We ran PBEsol on tetragonal InTa$_{2}$Na in #129 and found that its shear modulus μ is 20 GPa and its elastic modulus (E) is 52 GPa.
When rhombohedral V$_{2}$Mn$_{23}$O$_{50}$ in #148 is calculated with r²SCAN+U+rVV10, the shear modulus μ is 35 GPa and the elastic modulus (E) is 86 GPa.
We ran r2SCAN on hexagonal Ga$_{3}$Th in #194 and found that its shear modulus μ is 50 GPa and its elastic modulus (E) is 128 GPa.
We ran r²SCAN+rVV10 on trigonal YIF$_{2}$ in #164 and found that its shear modulus μ is 30 GPa and its elastic modulus (E) is 77 GPa.